Computed values

At the r2SCAN on HSE06 geometries level, C on Si's site next to a vacancy of O in alpha-quartz SiO2 (P3221) (charge +1, spin 1/2, about C1 symmetry, nucleus: O with 2 Si at 1.61 to 1.62 Å, 1.62 Å from the atom with the most spin) (remark: this charge is never the stable one) shows a ¹⁷O CQ of -4.94 MHz and a local spin population from Voronoi analysis of 0.077 electrons. At the HSE06 level, Hf-site Si in ferroelectric orthorhombic HfO₂ (charge -1, spin 1/2, about C1 symmetry, nucleus: O with 1 Si at 1.70 Å and 2 Hf at 2.09 to 2.24 Å, 1.7 Å from the atom with the most spin) (remark: the electron may be partly the host's own; the sign means little, as η is near 1) shows a ¹⁷O CQ of -3.52 MHz and a quadrupole asymmetry parameter of 0.94.